First-principles data

At the HSE06 level, a neutral vanadium antisite on the Ir site (site 1 of 2) in VCrIr6 [P-6m2] (24-atom supercell, referenced to the pure elements) (remark: doubtful: it includes the strain energy of another functional's geometry) shows a defect formation energy of -0.32 eV.
At the SevenNet-l3i5 (machine-learned potential) level, the neutral Ga vacancy (VGa) in Sr2AgGa [P4/mmm] (32-atom supercell, referenced to the pure elements) shows a defect formation energy of 0.77 eV.
At the PBEsol level, a neutral Mn vacancy (site 4 of 5) in Mn14FeCo [P4/mmm] (32-atom cell, from the pure elements) (remark: doubtful) shows a defect formation energy of 2.94 eV.
According to PET-OMat-S (machine-learned potential), a neutral Cr interstitial (Cr_i) in W2CrS4Se2 [P3m1] (36-atom supercell, referenced to the pure elements) (remark: doubtful: it includes the strain energy of another functional's geometry) has a defect formation energy of 1.99 eV.
At the r²SCAN-L level, the neutral He interstitial (He_i) in Cr2Ta2C3 [P-1] (35-atom supercell, referenced to the pure elements) (remark: doubtful: it includes the strain energy of another functional's geometry) shows a defect formation energy of 3.55 eV.
At the r²SCAN+SOC level, the neutral H interstitial (H_i) in Ba2Bi2S5 [C2/m] (36-atom supercell, referenced to the pure elements) (remark: doubtful: it includes the strain energy of another functional's geometry) shows a defect formation energy of 0.69 eV.
At the vdW-DF2 level, a neutral Bi vacancy in LaAuBi [P63/mmc] (36-atom cell, from the pure elements) (remark: doubtful: it includes the strain energy of another functional's geometry) shows a defect formation energy of 0.41 eV.
At the r2SCAN level, the neutral Te vacancy (VTe) (site 7 of 10) in MgCdZn8Te10 [P1] (40-atom supercell, referenced to the pure elements) shows a defect formation energy of 3.36 eV.
At the PBEsol level, the neutral O vacancy (VO) (4-fold site) in Sr2InSbO6 [C2/m] (30-atom supercell, referenced to the pure elements) shows a defect formation energy of 3.61 eV.
At the r2SCAN level, the neutral La vacancy (VLa) (next to 14 Ga and 2 Mg) in Mg2La3Ga9 [C2/m] (28-atom supercell, referenced to the pure elements) shows a defect formation energy of 2.88 eV.
According to HSE06, the neutral Zn vacancy (VZn) (site 3 of 3) in Cd4Zn3Te7 [Imm2] (28-atom supercell, referenced to the pure elements) (remark: doubtful: it includes the strain energy of another functional's geometry) has a defect formation energy of 3.29 eV.
According to PET-MAD-S 1.6 (machine-learned potential), a neutral Hf interstitial in Hf3GaN [Cmcm] (30-atom cell, from the pure elements) has a defect formation energy of 5.63 eV.
At the PBEsol level, a neutral H interstitial in Ca2AuO2Br [R-3m] (24-atom cell, from the pure elements) shows a defect formation energy of 0.94 eV.
At the HSE06 level, the neutral Sc vacancy (VSc) (3-fold site) in Sc5Ir3 [P63/mcm] (scandium-rich, 32 atoms/cell) (remark: doubtful: it includes the strain energy of another functional's geometry) shows a defect formation energy of 3.38 eV.
At the r2SCAN level, a neutral Si antisite on the Ge site (SiGe) (site 2 of 2) in SnSi4C3Ge2 [P3m1] (30-atom supercell, referenced to the pure elements) shows a defect formation energy of -0.26 eV.
According to PET-OMAD-S (machine-learned potential), a neutral Ta vacancy (next to 1 Ti and 7 W) in TiTa6W5 [Immm] (24-atom cell, from the pure elements) has a defect formation energy of 4.37 eV.
At the r²SCAN+D3(BJ) level, the neutral Hf vacancy (VHf) in HfTiSe3Te [Pm] (24-atom supercell, referenced to the pure elements) (remark: doubtful: the cell, or its vacuum, may be too small for this result) shows a defect formation energy of 6.21 eV.
At the LDA level, a neutral Cd vacancy (site 1 of 2) in MgCd2Zn3S6 [P3m1] (48-atom cell, from the pure elements) (remark: doubtful: it includes the strain energy of another functional's geometry) shows a defect formation energy of 3.82 eV.
According to PBEsol, the neutral Ir vacancy (VIr) (site 1 of 3) in YIr3 [C2/m] (yttrium-rich, 36 atoms/cell) has a defect formation energy of 1.20 eV.
At the AM05 level, the neutral O vacancy (VO) in KLaO2 [P63/mmc] (32-atom supercell, referenced to the pure elements) (remark: doubtful: it includes the strain energy of another functional's geometry) shows a defect formation energy of 6.31 eV.
According to LDA, a neutral As vacancy in GaAlNAs [P2221] (32-atom cell, from the pure elements) (remark: doubtful: it includes the strain energy of another functional's geometry) has a defect formation energy of 0.17 eV.
According to MACE-MPA-0 (machine-learned potential), a neutral Co antisite on the Al site (CoAl) in FeCoNiAl [F-43m] (32-atom supercell, referenced to the pure elements) has a defect formation energy of 1.55 eV.
According to r2SCAN, the neutral As vacancy (VAs) (site 2 of 3) in Ca2ScPd3As4 [P-4m2] (40-atom supercell, referenced to the pure elements) has a defect formation energy of 0.38 eV.
At the PET-OMat-S+D3(BJ) (machine-learned potential) level, the neutral H interstitial (H_i) in Fe3Sn7 [Im-3m] (iron-rich, 40 atoms/cell) shows a defect formation energy of 0.42 eV.